compound	symmetry	case	functional	remark	result
LaOs2B2	No. 70	-	r2SCAN	-	N(E) within ~0.2 eV of EF 0.352 states/eV per atom
LaAu2Cd	No. 225	-	PBEsol	-	average volume per atom 22 Å^3/atom
InNiF6	No. 148	-	r2SCAN	doubtful: two programs disagree under PBEsol	unit cell dimension a 5.076 Å
CsVCl6	No. 12	-	HSE06	-	calculated smallest direct gap 2.061 eV
CaAl2Ga2O7	P-1	-	r²SCAN+D3(BJ)-ATM	-	me* 0.41 m₀
CaHgO2	No. 166	+1.5% uniaxial strain along [11-20]	PET-OMAD-S (machine-learned potential)	-	strain-induced change in total energy 0.906 meV atom⁻¹; uniaxial tensile stress (negative in compression) 1.140 GPa
Ni6SiSb	No. 123	-	r²SCAN+rVV10	-	N(E) within ~0.2 eV of EF 0.524 states/eV per atom
CsNaCdS2	No. 156	-	r2SCAN	-	ΔHf -1.1 eV per atom
CaSnTi2O6	No. 38	-	WC	-	orientationally averaged effective hole mass (harmonic average) 0.978 m₀
AuSn2In	No. 119	on the lattice of AuAg2In	HSE06	doubtful	average Fermi velocity 14.38 10⁵ m/s
Ca2Au3Si	No. 166	-	PBEsol	-	bulk modulus B0 94 GPa
3R-YCuO2	-	+1% uniaxial strain along [11-20]	PBEsol	-	low-frequency dielectric constant 11